First-principles data

DFT-r2SCAN predicts that WAlGe (space group P3212) has a plasma frequency of 2.86 eV, a rms Fermi velocity of 2.74 ×10⁵ m/s, a resistivity times mean free path of 18.5 ×10⁻¹⁶ Ω m², a lowest plasma frequency of 2.38 eV, a highest plasma frequency of 3.65 eV and a resistivity times mean free path along best axis of 12.8 ×10⁻¹⁶ Ω m².